Calculated properties

Calculations on a sheet of MnPtSe4 [C2/m] (2 layers) with TM (remark: not the ground state) yield a CBM depth below vacuum of 5.10 eV.
With r²SCAN, we obtain for the point defect Cu_Au (next to 6 Al and 4 Au) in Au3Al2 [Pnma] (1 out of 24) a near-Fermi-level density of states (DOS, window half-width ≈ 0.4 eV) of 0.222 states/eV per atom.
With PBEsol+D3(BJ), we obtain for the point defect Ga_Zn (site 2 of 2) in MgCdZnO3 [P2/m] (25% Ga doping) a theoretical widest band gap in the vicinity of the Fermi level of 0.344 eV and a theoretical energy of the lowest unoccupied state relative to the highest occupied state of 0.000 eV.
Calculations on Mg2Au2Ag3 [C2/m] with PET-OMAD-S (machine-learned potential) yield a Hill-averaged shear modulus GH of 35.14 GPa, an E_VRH of 94.23 GPa, an isotropic Poisson ratio (VRH) of 0.341, a polycrystalline P-wave velocity of 3.684 km/s, a speed of sound (shear waves, polycrystal) of 1.811 km/s and a θD from elastic constants of 235.6 K.
With TASK, we obtain for the YbNi2Ge2(100) surface [I4/mmm] (6.0 Å thick film) (remark: doubtful) a near-Fermi-level density of states (DOS, window half-width ≈ 0.2 eV) of 0.449 states/eV per atom.
With LDA, we obtain for a two-dimensional (2D) nanosheet of RhClI2 an ionization potential of 5.60 eV.
Calculations on ordered HfSi0.5Ge0.5 [P4/mmm] with AM05 yield a K0 of 128 GPa.
Calculations on the LaSeCl(100) surface [Pnma] (7.5 Å thick film) with HSE yield a theoretical Eg of 2.53 eV.